Simulation summary

[r²SCAN] TiPt2Zn [I4/mmm], (213) surface: surface energy = 1.97 J/m²
[r²SCAN] monoclinic Nb5VO15 [#9], (100) facet: surface energy = 0.54 J/m²
[r²SCAN] triclinic Bi5Ti2Ta15Nb2O54 [#1], (010) facet: surface energy = 1.10 J/m²
[r²SCAN] tetragonal Mn7Si2B6 [#119], (114) facet: surface energy = 2.18 J/m²
[r²SCAN] orthorhombic Ni5Te3 [#59], (102) facet, spin-unpolarized: surface energy = 0.40 J/m²
[r2SCAN+rVV10] cubic perovskite BaGeO3 [#221], (211) facet: surface energy = 0.72 J/m²
[r²SCAN] tetragonal AgCu2NbTe4 [#111], (001) facet: surface energy = 0.35 J/m²
[r²SCAN] orthorhombic CaLaYO4 [#62], (110) facet: surface energy = 1.31 J/m²
[r2SCAN+rVV10] rhombohedral Sn2PBr [#166], (01-12) facet: surface energy = 0.32 J/m²
[r²SCAN] monoclinic CaGa4 [#12], (10-1) facet: surface energy = 0.64 J/m²
[r²SCAN] tetragonal Ti4Re3Pd [#123], (210) facet: surface energy = 3.00 J/m²
[r2SCAN+rVV10] Sb3Te2S2 [C2/m], (001) surface (remark: perhaps lowered by a distortion): surface energy = 0.19 J/m²
[r²SCAN] tetragonal Fe2Co [#139], (105) facet: surface energy = 2.79 J/m²
[r²SCAN] tetragonal Ta2WB2 [#127], (100) facet: surface energy = 3.93 J/m²
[r²SCAN] hexagonal YZrRe3Os [#187], (10-13) facet: surface energy = 2.63 J/m²
[r2SCAN+rVV10] monoclinic TaVO4 [#13], (110) facet: surface energy = 1.64 J/m²